Calculated properties

| Crystal | Symmetry | System | Theory | Remark | Result |
|---|---|---|---|---|---|
| BN | F-43m | Ni on B's site, charge -1, spin 1, about Cs symmetry, nucleus: B with 4 N at 1.51 to 1.59 Å, 2.58 Å from the atom with the most spin, mean of 2 alike | HSE06 | in a test radical the isotropic part was over 25% off the all-electron value | isotropic ¹¹B hyperfine coupling a -1.33 MHz; axial ¹¹B hyperfine coupling b (A∥ = a + 2b) 1.19 MHz |
| M-phase (P21/c) Hf0.5Zr0.5O2 (111) film with 6 layers of metal ions and vacuum on both sides | - | plane-by-plane Hf–Zr alternation, no passivation, Sr_Hf ×1 and V_O ×1 per 49 Å², dopants in the second cation plane | r2SCAN+rVV10 | not checked against measurements | solution energy (taking up rock-salt SrO and giving off monoclinic HfO2) 0.279 eV per Sr; change on doping in the vacuum-level step (face near the dopants minus far face) -0.33 eV |
| dissociation of adsorbed CH3NH2 into CH2NH2* and H* on Al-terminated Ni2Al3(10-11) | - | - | harmonic transition-state theory on RPBE//rev-vdW-DF2 | - | log10 of the forward rate constant in s⁻¹ (200 °C) -2.3; log10 of the forward rate constant in s⁻¹ (300 °C) 0.2; log10 of the forward rate constant in s⁻¹ (400 °C) 2.0; log10 of the backward rate constant in s⁻¹ (300 °C, per site at unit coverages) -3.2; log10 of the reaction probability per collision from the gas (300 °C) -9.9 |
| InSb (F-43m) with Si on 1.56% of the In sites (2.3×10²⁰ cm⁻³) | - | periodic array of neutral dopants, at the undoped r2SCAN+rVV10 lattice, no spin-orbit coupling | TASK on r2SCAN geometries | not checked against measurements | number of free electrons per dopant 1 |
| Cl-covered Si(001)-2×1 | - | reaction P(SiH3)3(g) + Cl* → P(SiH3)2* + SiH3Cl(g) (exchange with a surface group; the two bonds swap partners) at a surface Si atom, 2.36 nm² cell | r2SCAN+rVV10 | not checked against measurements | activation barrier (from the adsorbed state) 1.36 eV; transition-state energy (relative to the separated reactants) 1.04 eV; reverse barrier (from the adsorbed products) 0.75 eV |
| Au(111) (clean surface) | - | ordered monolayer of the phosphonic acid C6H7O3P (R-PO(OH)2 → RPO3* + H2, R = phenyl), 3.43 molecules/nm², 1 per cell | optB88-vdW on rev-vdW-DF2 geometries | not checked against measurements; without the herringbone reconstruction | reaction energy per molecule (from the uncoated surface and the gas, negative if favourable) 0.72 eV |
| Si on C's site near the interface of nitrided SiO2 on the polar faces of 4H-SiC | - | 6.4 Å into the 4H-SiC from interface 1, the Si face, (0001), of 4H-SiC against nitrided SiO2, at a site bonded to 4 Si | HSE06 | one site in one model; this method missed its lab check | transition level above valence band of 4H-SiC (+1/0) 0.40 eV; transition level below conduction band of 4H-SiC (+1/0) 2.73 eV; transition level above valence band of amorphous SiO2 (+1/0) 2.88 eV; transition level below conduction band of amorphous SiO2 (+1/0) 4.59 eV |
| homogeneous gas reaction in which RuCl4 and SiH2Cl2 swap ligands to yield RuHCl3 and SiHCl3 | - | - | transition-state theory with Eckart tunneling on CCSD(T)//ωB97X-D3(BJ) | not checked against measurements; a ground state's spin is unsure; its basis overbinds saddles with such heavy atoms, so the barrier is probably too low | log10 of the rate constant in cm³ molecule⁻¹ s⁻¹ (100 °C, high-pressure limit) -23.3; log10 of the rate constant in cm³ molecule⁻¹ s⁻¹ (200 °C, high-pressure limit) -21.6; log10 of the rate constant in cm³ molecule⁻¹ s⁻¹ (300 °C, high-pressure limit) -20.4; log10 of the rate constant in cm³ molecule⁻¹ s⁻¹ (400 °C, high-pressure limit) -19.6 |
| substitutional Hf at a lattice site 3.4 Å below the ferromagnetic Ni(100) surface | - | - | BEEF-vdW on rescaled rev-vdW-DF2 geometries | the same calculation in rev-vdW-DF2 missed its lab check on pure metals | substitution energy (Hf taken from solid Hf, Ni returned to ferromagnetic solid Ni) -1.20 eV; segregation energy (from the like site 5.2 Å deep, negative if this site is favored) 0.00 eV |
| amorphous In-Ga-Zn-O (In:Ga:Zn = 1:4:1) | - | O atom (bonded to 3 Ga and 1 Zn; 3.20 Å from the defect) at interstitial H (charge -1; as H on metal; nearest metals Ga at 1.6 Å, Ga at 1.6 Å, Ga at 2.5 Å, Ga at 3.1 Å and Ga at 3.3 Å) | HSE06 on r2SCAN geometries | such values missed their lab check; a learned potential made the glass; usually not the lowest form at this charge; includes a lasting rearrangement of the glass | quadrupole coupling C_Q of ¹⁷O 1.16 MHz |
| Mg substituting for Al at the (211) twin boundary in θ-CuAl2 | - | replacing Al at the most compressed boundary site, coverage of one solute atom per 0.74 nm² | r2SCAN | not checked against measurements | segregation energy from a substitutional site in bulk CuAl2 (negative if bound) 0.18 eV |
| low-density amorphous InGaZnO4 (5.53 g/cm³) | - | In atom (neighbours O at 2.11, 2.14, 2.18 and 2.24 Å; H at 1.85 Å; nearest metal Zn at 2.82 Å; 1.85 Å from the defect) at an O vacancy holding one H (charge 0; as H on metal; the missing O was bonded to 2 In and 1 Ga; nearest metals In at 1.7 Å, In at 2.1 Å, Ga at 2.9 Å, Zn at 3.0 Å and Ga at 3.1 Å) | r2SCAN | a learned potential made the glass; it may ionize in a larger cell; this form is never the stable one in HSE06 | net s spin on the atom (in its PAW sphere) 0.000 electrons; net p spin on the atom (in its PAW sphere) 0.019 electrons; net d spin on the atom (in its PAW sphere) 0.013 electrons |
| regular Si-Si bond with added 2 H near the interface of SiO2 on relaxed Si0.5Ge0.5(001) | - | in the Si0.5Ge0.5, 0.7 Å away from interface 2 | HSE06 | one site in one model; not checked against measurements | binding energy (positive if bound) relative to 2 free H atoms (charge 0 before and after) 4.54 eV; binding energy (positive if bound) relative to 2 free H atoms (Fermi level at the VBM of Si0.5Ge0.5) 4.54 eV; binding energy (positive if bound) relative to 2 free H atoms (Fermi level at mid-gap of Si0.5Ge0.5) 4.54 eV; binding energy (positive if bound) relative to 2 free H atoms (Fermi level at the CBM of Si0.5Ge0.5) 4.54 eV |
| gas-phase adduct of Ga(CH3)(NH2)2 with NH3 preceding protonolysis to Ga(NH2)3 and CH4 | - | spin-zero state | PBE0-D3(BJ)//ωB97X-D3(BJ) | not checked against measurements | enthalpy at 298 K relative to the separated reactants -58.1 kJ/mol |
| clean RuAl(110) surface | - | ordered monolayer of the amine C10H6F17N (R-NH2 → RNH2*, R = 1H,1H,2H,2H-perfluorodecyl) | optB88-vdW on rev-vdW-DF2 geometries | not checked against measurements; r2SCAN+rVV10's magnetism here may be an artefact; a small difference, which magnifies errors | reaction energy per added molecule (on going from 2.28 to 2.66 per nm², negative if favourable) -1.9 eV; reaction energy per added molecule (on going from 2.66 to 3.19 per nm², negative if favourable) -2.4 eV |
| HfS2 (P-3m1) with 5.56% Br substitution for S (1.7×10²¹ cm⁻³) | - | neutral dopants periodically arranged in the layered bulk, cell fixed to the undoped r2SCAN+rVV10 one, spin-orbit interaction omitted | HSE06 on r2SCAN+rVV10 geometries | not checked against measurements | number of free electrons per dopant 1; computed band gap of the undoped host 1.851 eV |
| gallium mononitride | - | Mg_Ga–Li_Ga center, lowest-energy configuration for each charge state | HSE06 | the pair may not be bound; not checked against measurements | relaxation volume (charge -2, Fermi level at the valence band top) 5.6 Å³; relaxation volume (charge -2, Fermi level at the conduction band bottom) -6.6 Å³; slope of the formation energy with tensile biaxial strain in the (001) plane (charge -2, Fermi level at the valence band top) -121 meV/%; slope of the formation energy with tensile strain under uniaxial stress along [100] (charge -2, Fermi level at the valence band top, minimum over orientations) -42 meV/%; slope of the formation energy with tensile strain under uniaxial stress along [100] (charge -2, Fermi level at the valence band top, maximum over orientations) -39 meV/% |
| α-cristobalite SiO2(101) with 4.9 single silanols per nm² | - | O atom (in H5O3Si2; bonded to H and O; accepting an H bond from O, donating an H bond to O) of the adsorbed product of the step O-SiH2(SiH3)* + O3 → O-SiH(SiH3)(OOOH)* (earlier: Si3H8 binds at O-H and loses SiH3 as SiH4), coverage 0.61 per nm² | HSE06 ΔSCF on r2SCAN+rVV10 geometries | not checked against measurements; the product may have lower forms; less sure, as electrons probably drifted into a level that the hole pulls down | core-level O 1s binding-energy shift (relative to O bonded to O in gaseous O3) -2.26 eV |
| bare monoclinic HfO2(001) | - | C atom (bonded to 3 H and Si, and to Hf of the surface) of intact adsorbed SiMe3(NHSiMe3), coverage 0.95 per nm² | HSE06 ΔSCF on r2SCAN+rVV10 geometries | not checked against measurements; the surface is metastable, as it has a lower form; at best metastable, as a reacted form is lower; a bond of the surface opens | core-level C 1s binding-energy shift (relative to C bonded to 3 H and Si in gaseous SiMe3(NHSiMe3)) 1.00 eV |
| amorphous In-Ga-Zn-O (In:Ga:Zn = 3:1:2) | - | Zn atom (bonded to 4 O and 1 H; to 4 O without the defect; 1.79 Å from the defect) at interstitial H (charge -1; as H on metal; nearest metals Zn at 1.6 Å, Zn at 1.8 Å, Zn at 3.0 Å, Zn at 3.6 Å and Ga at 3.7 Å) | r2SCAN | such values missed their lab check; a learned potential made the glass; usually not the lowest form at this charge; includes a lasting rearrangement of the glass | quadrupole coupling C_Q of ⁶⁷Zn -23.4 MHz; field-gradient asymmetry η 0.65 |
| amorphous In-Ga-Zn-O (In:Ga:Zn = 1:2:1) | - | O atom (bonded to 2 In and 1 Ga; 2.83 Å from the defect) at an O vacancy holding one H (charge -1; as H on metal; the missing O was bonded to 1 In and 2 Ga; nearest metals Ga at 1.7 Å, Ga at 2.1 Å, Ga at 2.5 Å, In at 3.2 Å and In at 3.4 Å) | HSE06 on r2SCAN geometries | such values missed their lab check; a learned potential made the glass; metals trap two of the electrons, and in HSE06 such forms are almost never as stable as charge +1; includes a lasting rearrangement of the glass | quadrupole coupling C_Q of ¹⁷O 5.90 MHz |
| AlN (10-10) face with all top aluminum sites singly occupied by OH and all top nitrogen sites singly occupied by hydrogen | - | surface O atom (bonded to Al, and to W of the adsorbate; level with the adsorbate-free surface's top heavy atom) beside the adsorbed product of the step O-H* + WF6 → O-WF5* + HF, surface concentration Γ = 1.08 nm⁻² | r2SCAN ΔSCF on r2SCAN+rVV10 geometries | its lab check passed, but had no case like this; the surface is metastable, as it has a lower form; the product may have lower forms | core-level O 1s binding energy (from the vacuum level of the adsorbate-free surface, calibrated to one measured line) 537.03 eV |
| TaF on Si-terminated TaSi2(10-12) with 3.9 Cl atoms per nm² preadsorbed | - | slab cell with a surface area of 1.53 nm² | RPBE//rev-vdW-DF2 | the same calculation in rev-vdW-DF2 missed its lab check on clean surfaces | formation energy (against Ta(s), HF(g) and H2(g)) -1.39 eV; change in adsorption energy from the clean surface (positive if weaker) 0.26 eV |
| hexagonal La2O3 | P-3m1 | Hf on La's site next to interstitial O, charge +1, at a 6-fold site of O, C1 symmetry | HSE06 at r2SCAN's lattice | - | bond length O-O (at the defect) 1.435 Å |